DFT results

We ran MACE-MPA-0 (machine-learned potential) on Hf3Nb4N7 [C2/m] (remark: without LO-TO splitting) and found that its maximum zone-center phonon frequency (no LO-TO splitting) is 588 cm-1.
We ran PET-MAD-S 1.6 (machine-learned potential) on Sr2BaPBi [P4/mmm] (remark: without LO-TO splitting) and found that its maximum zone-center phonon frequency (no LO-TO splitting) is 275 cm-1.
We ran DFT (PBEsol) on CdYCu4 [F-43m] (remark: without LO-TO splitting) and found that its maximum zone-center phonon frequency (no LO-TO splitting) is 269 cm-1.
When Fe6BSi2 [P-62m] is calculated with DFT (PBEsol) (remark: without LO-TO splitting), the maximum zone-center phonon frequency (no LO-TO splitting) is 635 cm-1.
When ordered Ir3In0.5Al0.5 [P4/mmm] is calculated with r2SCAN meta-GGA (remark: without LO-TO splitting), the maximum zone-center phonon frequency (no LO-TO splitting) is 276 cm-1.
We ran MACE-MPA-0 (machine-learned potential) on Na3TaS4 [I-42m] (remark: without LO-TO splitting) and found that its maximum zone-center phonon frequency (no LO-TO splitting) is 419 cm-1.
When Fe3RhSi4 [R3] is calculated with DFT (PBEsol) (remark: without LO-TO splitting), the maximum zone-center phonon frequency (no LO-TO splitting) is 450 cm-1.
We ran PET-OMat-S (machine-learned potential) on InAl5P3Sb3 [P3m1] (remark: without LO-TO splitting) and found that its maximum zone-center phonon frequency (no LO-TO splitting) is 417 cm-1.
We ran DFT (PBEsol) on YPt2Ge2 [P4/nmm] (pressure: 3 GPa) (remark: without LO-TO splitting) and found that its maximum zone-center phonon frequency (no LO-TO splitting) is 277 cm-1.
We ran PET-MAD-S 1.6 (machine-learned potential) on Hg2Mg3Te5 [R3m] (remark: without LO-TO splitting) and found that its maximum zone-center phonon frequency (no LO-TO splitting) is 277 cm-1.
When HfZrTi2Fe2Ru2 [P-4m2] is calculated with SevenNet-l3i5 (machine-learned potential) (remark: without LO-TO splitting), the maximum zone-center phonon frequency (no LO-TO splitting) is 265 cm-1.
When Ni6Ag2SnPb11 [Pm] is calculated with MACE-MPA-0 (machine-learned potential) (remark: without LO-TO splitting), the maximum zone-center phonon frequency (no LO-TO splitting) is 144 cm-1.
We ran HSE06 hybrid DFT on UHg2 [P6/mmm] (remark: doubtful; without LO-TO splitting) and found that its maximum zone-center phonon frequency (no LO-TO splitting) is 110 cm-1.
We ran PET-OMat-S (machine-learned potential) on TiPt3Au2 [Cmmm] (remark: without LO-TO splitting) and found that its maximum zone-center phonon frequency (no LO-TO splitting) is 227 cm-1.
When GeSeS [P4/mbm] is calculated with SevenNet-l3i5 (machine-learned potential) (remark: without LO-TO splitting), the maximum zone-center phonon frequency (no LO-TO splitting) is 461 cm-1.
When ZnPb4S4Se [P1] is calculated with PET-OMat-S (machine-learned potential) (remark: without LO-TO splitting), the maximum zone-center phonon frequency (no LO-TO splitting) is 247 cm-1.
When ZrPt2Se3Te3 [P3m1] is calculated with rVV10 (remark: without LO-TO splitting), the maximum zone-center phonon frequency (no LO-TO splitting) is 220 cm-1.
When CoPd2Ni4 [R3m] is calculated with MACE-MPA-0 (machine-learned potential) (remark: without LO-TO splitting), the maximum zone-center phonon frequency (no LO-TO splitting) is 267 cm-1.
When La2AsTe [P63/mmc] is calculated with DFT (PBEsol) (remark: without LO-TO splitting), the maximum zone-center phonon frequency (no LO-TO splitting) is 176 cm-1.
We ran HSE06+D3 on C3H12GaN [R3m] (pressure: 8 GPa) (remark: without LO-TO splitting) and found that its maximum zone-center phonon frequency (no LO-TO splitting) is 3184 cm-1.
When MgZn7S4Se4 [P3m1] is calculated with PET-OMat-S (machine-learned potential) (remark: without LO-TO splitting), the maximum zone-center phonon frequency (no LO-TO splitting) is 349 cm-1.
We ran HSE06 hybrid DFT on Pt2ZnGa2 [P-3m1] (remark: without LO-TO splitting) and found that its maximum zone-center phonon frequency (no LO-TO splitting) is 231 cm-1.
We ran DFT (PBEsol) on KBe2BO3F2 [R32] (remark: without LO-TO splitting) and found that its maximum zone-center phonon frequency (no LO-TO splitting) is 1298 cm-1.
When MoRhCo [P21/m] is calculated with MACE-MPA-0 (machine-learned potential) (remark: without LO-TO splitting), the maximum zone-center phonon frequency (no LO-TO splitting) is 207 cm-1.
We ran DFT (PBEsol) on Fe3GaC2 [P63/mmc] (remark: without LO-TO splitting) and found that its maximum zone-center phonon frequency (no LO-TO splitting) is 649 cm-1.
We ran PET-OMat-S (machine-learned potential) on Sc2MnRh3 [Cmmm] (remark: without LO-TO splitting) and found that its maximum zone-center phonon frequency (no LO-TO splitting) is 259 cm-1.
We ran SevenNet-0 (machine-learned potential) on Li3MgV2Pd18 [I4mm] (remark: without LO-TO splitting) and found that its maximum zone-center phonon frequency (no LO-TO splitting) is 311 cm-1.
When C8H20AsLiO4 [C2/c] is calculated with r2SCAN+D3(BJ) (remark: without LO-TO splitting), the maximum zone-center phonon frequency (no LO-TO splitting) is 3140 cm-1.
When CoNi4 [I4/m] is calculated with DFT-LDA (remark: without LO-TO splitting), the maximum zone-center phonon frequency (no LO-TO splitting) is 287 cm-1.
We ran GFN1-xTB (tight binding) on M-carbon (C) (remark: without LO-TO splitting) and found that its maximum zone-center phonon frequency (no LO-TO splitting) is 1404 cm-1. Measurements on C (diamond, Fd-3m) find a highest zone-centre phonon of 1331 cm⁻¹ (Raman).
We ran DFT (PBEsol) on Sr2Pd2Ag [Immm] (remark: without LO-TO splitting) and found that its maximum zone-center phonon frequency (no LO-TO splitting) is 170 cm-1.
We ran DFT (PBEsol) on NbCr4Al3 [P4/mmm] (remark: without LO-TO splitting) and found that its maximum zone-center phonon frequency (no LO-TO splitting) is 330 cm-1.